Calculated properties

ruthenium metal (Ru) [No. 194], fully relaxed (0001)[21̄1̄0] shear deformation
functional: DFT (r2SCAN)
relative change in shear-plane spacing at 1.4% shear strain: 0.0 %
relative change in shear-plane spacing at 3.5% shear strain: 0.1 %
relative change in shear-plane spacing at 7% shear strain: 0.4 %

amorphous gallium-zinc oxide (1:2 Ga:Zn), O atom (bonded to 1 Ga and 3 Zn; 3.93 Å from the defect) at interstitial H (charge -1; as H on metal; nearest metals Zn at 1.6 Å, Zn at 1.6 Å, Ga at 3.0 Å, Zn at 3.5 Å and Zn at 3.6 Å)
functional: DFT (r2SCAN)
remark: such values missed their lab check; a learned potential made the glass; usually not the lowest form at this charge; includes a lasting rearrangement of the glass
¹⁷O quadrupolar coupling constant C_Q: -1.68 MHz
electric-field-gradient (EFG) asymmetry η: 0.76

4H-carborundum, pair made of a substitutional gallium impurity at the silicon site and a substitutional magnesium impurity at the silicon site (Ga_Si–Mg_Si), 4H polytype, charge 0, spin 3/2, on the hexagonal site of Si and the quasi-cubic site of Si, about Cs symmetry, nucleus: Si with 4 C at 1.85 to 1.88 Å, 5.02 Å from the atom with the most spin, mean of 2 alike
functional: hybrid DFT (HSE06)
net spin within the atom's Voronoi cell: 0.001 electrons
s contribution to the site's PAW-sphere spin magnetisation: -0.003 electrons
p-projected spin magnetization within the atom's PAW sphere: -0.005 electrons
d-orbital spin population in the atom's PAW sphere: 0.009 electrons

C-type yttrium(III) oxide, substitutional nitrogen impurity at the oxygen site (N_O), defect charge +4, C1 point symmetry
functional: PBEsol at r2SCAN's lattice
average N–O bond length over 2 bonds to the defect N: 1.367 Å

amorphous Ga₂O₃, Ga atom (bonded to 4 O at 1.82 to 1.94 Å), defect-free quenched configuration #7
functional: HSE06 on r2SCAN geometries
remark: such values missed their lab check; a learned potential made the glass
quadrupole interaction constant C_Q of the ⁷¹Ga nucleus: 16.0 MHz

Zn_Ti substitutional defect in amorphous Ti₃₅Al₁₅N₅₀, avg. over sites
functional: DFT (r2SCAN)
remark: a learned potential made the glass
net Bader charge of Zn: 0.89 e
volume enclosed by the zero-flux surfaces around Zn: 11.2 Å^3
Zn magnetic moment: 0 μB
distance from Zn to its nearest neighbor: 2.02 Å

HfZrO4 [Pc], La on Hf's site next to Si on Hf's site, polar orthorhombic phase, Hf and Zr in alternate (001) planes, charge 0, spin 1/2, about C1 symmetry, nucleus: O with 1 Si at 1.69 Å, 1 Zr at 2.26 Å and 1 La at 2.61 Å, 2.09 Å from the atom with the most spin
functional: hybrid DFT (HSE06)
remark: a lower, rearranged state exists
¹⁷O hyperfine coupling (A_xx + A_yy + A_zz)/3: -84.6 MHz
electron–nuclear dipolar coupling constant T for ¹⁷O (A∥ = A_iso + 2T): -51.1 MHz
oxygen-17 quadrupole coupling constant (QCC): 6.21 MHz
EFG asymmetry (V_xx − V_yy)/V_zz: 0.07
net spin within the atom's Voronoi cell: 0.304 electrons
s contribution to the site's PAW-sphere spin magnetisation: 0.012 electrons

zircon-type ZrSiO₄, substitutional phosphorus impurity at the silicon site (P_Si), charge -2, spin 1/2, about C1 symmetry, nucleus: O with 1 Si at 1.66 Å and 2 Zr at 2.08 to 2.31 Å, 2.87 Å from the atom with the most spin
functional: PBEsol on HSE06 geometries
remark: this charge is never the stable one; the sign means little, as η is near 1
oxygen-17 quadrupole coupling constant (QCC): 2.70 MHz

gas-phase dissociative ionization e⁻ + La(SMe)3 → La(SMe)2 + SMe⁺ (rearranged) + 2 e⁻
functional: r2SCAN-D4//ωB97X-D3(BJ)
remark: not checked against measurements
0 K thermochemical limit for the reaction: 11.71 eV

wurtzite AlN [P63mc], Mg on Al's site next to Zr on Al's site, charge -1, spin 1/2, about Cs symmetry, nucleus: Al with 4 N at 1.86 to 1.91 Å, 3.3 Å from the atom with the most spin, mean of 2 alike
functional: DD-PBE0 on HSE06 geometries
²⁷Al quadrupolar coupling constant: -3.29 MHz
net spin within the atom's Voronoi cell: 0.012 electrons

o-HfO₂(100) on a-SiO₂, Si atom (bonded to 4 O at 1.60 to 1.65 Å; 3.1 Å from the defect's centre; 1.7 Å into the amorphous SiO2 from the interface) at interstitial H (charge -1; 1.1 Å into the orthorhombic HfO2 from the interface) in a stack
functional: r2SCAN ΔSCF on HSE06 geometries
remark: atoms' shifts narrowly missed their lab check; one small model of the interface; the frozen core made Si's shifts 12% too large in test molecules
defect-induced shift in the Si 2p binding energy of the same atom: -0.33 eV

Y:HfO₂ in the antipolar Pbca phase, 6.25 cation% Y, with compensating V_O on 1.56% of O sites, polar-phase (001) in-plane lattice, ε_∥ = +1%, this phase in its lowest-energy epitaxial orientation, single quasirandom Hf₃₀Y₂O₆₃ supercell
functional: DFT (r2SCAN)
remark: not checked against measurements
energy relative to the polar orthorhombic Pca2_1 film: -14.2 meV per formula unit

dissociation of adsorbed BH₃ into adsorbed BH₂ and H on O-precovered Mo(110) (10.7 O atoms per nm²), 1.12 nm² of surface per periodic cell
functional: harmonic transition-state theory on RPBE//rev-vdW-DF2
remark: the layer rearranges into a higher form than its reference, and a lower one may exist; the layer rearranges into a lower form than its reference; the layer has a lower arrangement that the search missed
log10 of the reverse rate coefficient in s⁻¹ per surface site at 300 °C, for unit coverages of the reacting species: 10.6

a Si dangling bond (backed by three C) near the interface of SiO2 on 4H-SiC(1-100), 0.2 Å into the 4H-SiC from interface 1, total charge 0, reaction: Si• + H2O → Si-OH + H
functional: HISS + transition-state theory with a kT/h prefactor
remark: one path at one site in one model; not checked against measurements
log10 of the forward rate constant (s⁻¹) from the ZPE-corrected barrier at 125 °C: -2.0
log10 of the forward rate constant (s⁻¹) from the ZPE-corrected barrier at 400 °C: 4.3

short-circuited ZrB₂(0001)/Al₀.₇₅Y₀.₂₅N(0001)/ZrB₂(0001) capacitor with a wurtzite film and B-terminated electrodes, 8 cation planes thick, ordered alloy with zigzag chains of the rarer cation, AlB2-type ZrB2 strained to fit the film, abrupt single-domain model, at the interface that the polarization points away from
functional: r2SCAN+rVV10
remark: not checked against measurements; the electrode is strained by up to 5.6%
interfacial Y–Zr contact density (Y in the film, Zr in the electrode): 2.7 per nm²
min. contact length (film Y to electrode Zr): 3.66 Å
mean contact distance d(Y_film–Zr_electrode): 3.66 Å

perovskite BaTiO₃ supercell of 8 formula units with 1 Ti replaced by Ga and 1 H added interstitially, most stable of the configurations tested, unstressed, P1 space group
functional: DD-PBE0 on r2SCAN+rVV10 geometries
remark: not checked against measurements
computed energy band gap: 3.72 eV

monoclinic zirconium oxide [No. 14], pair made of a substitutional germanium impurity at the zirconium site and a substitutional yttrium impurity at the zirconium site (Ge_Zr–Y_Zr), charge 0, spin 1/2, about C1 symmetry, nucleus: Y with 7 O at 2.16 to 2.59 Å, part of the defect, 4.55 Å from the atom with the most spin
functional: hybrid DFT (HSE06)
remark: a lower, rearranged state exists; the isotropic part lacks core polarization
smallest-magnitude principal value of the ⁸⁹Y hyperfine tensor: -4.13 MHz
intermediate-magnitude principal value of the ⁸⁹Y hyperfine tensor: -4.18 MHz
largest-magnitude principal component of A(⁸⁹Y): -8.26 MHz

reaction TaCp(NH)* + H* → Ta(NH)* + CpH* on N-terminated ε-TaN(10-11)
functional: RPBE//rev-vdW-DF2
remark: this method puts whole depositions too far uphill
reaction energy at infinite separation of the adsorbed species: 1.76 eV

tantalum monocarbide (TaC) [No. 225], isolated [100] wire in vacuum, 1.01 nm in diameter,, 32 atoms/cell, cell formula Ta₁₆C₁₆, 300 K, I ∥ wire axis
functional: PBEsol on rescaled r2SCAN geometries
remark: not checked against measurements
ballistic quantum conductance at ΔE_F = -0.2 eV: 8.75 G₀
ballistic quantum conductance at ΔE_F = -0.1 eV: 9.56 G₀
ballistic quantum conductance at ΔE_F = +0.1 eV: 9.99 G₀
ballistic quantum conductance at ΔE_F = +0.2 eV: 9.85 G₀

Mo_4 on clean Si(100)-p(2×2) with buckled dimers, most stable structure located, not reacted with the substrate
functional: HSE06+D3(BJ)//r2SCAN+rVV10
remark: the same calculation in r2SCAN+rVV10 missed its lab check; an atom lies within the surface; a much lower form may have been missed; rests on an intact structure that is metastable against reacting with the surface; the flat form isn't level
per-atom atomization energy of the supported cluster, to free atoms and the bare surface: 4.64 eV
splitting energy into 2-atom + 2-atom adsorbed clusters: 0.75 eV

amorphous In2O3, O atom (bonded to 4 In at 2.16 to 2.34 Å), defect-free, quenched sample 7
functional: HSE06 on r2SCAN geometries
remark: such values missed their lab check; a learned potential made the glass
¹⁷O quadrupolar coupling constant C_Q: 4.05 MHz

gallium(III) antimonide-I, substitutional vanadium impurity at the gallium site, spin-polarized, total moment 2 μB at charge state 0 and 3 μB at charge state -1
functional: DFT (r2SCAN)
remark: one charge would lose its carrier to a band; from an extrapolated curve; such barriers missed their lab check, and real ones can be far lower
classical hole capture barrier at charge -1 from the configuration coordinate diagram: 0.38 eV

amorphous SiO₂ surface with 4.1 OH groups per nm², band of the symmetric C-H stretch of CH3 bonded to N (2 modes per cell) at the reacting site before the step O-H* + (O)2Hf(C5H5)(NMe2)* → (O)3Hf(C5H5)* + HNMe2 (earlier: HfCp(NMe2)3 binds at O-H and loses NMe2 as HNMe2, then the grafted group loses NMe2 as HNMe2 to another O-H), cell covering 1.5 square nanometres
functional: rev-vdW-DF2
remark: not checked against measurements; one small patch, and a learned potential made the glass
out-of-plane IR intensity per cell: 1.3 km/mol

P21/c ZrO₂ with 12.5% of the cations replaced by Ho, charge-balanced by O vacancies at 3.12% site concentration, stress-free, Zr₂₈Ho₄O₆₂ SQS supercell, one configuration
functional: HSE06 on r2SCAN+rVV10 geometries
remark: not checked against measurements; a more distorted form of the stress-free polar phase is lower; 4f levels left out
highest occupied electronic level measured from that of the polar Pca2_1 structure, with energies lined up at the anions: -0.05 eV
ΔE_CBM vs polar Pca21 phase (anion alignment): 0.05 eV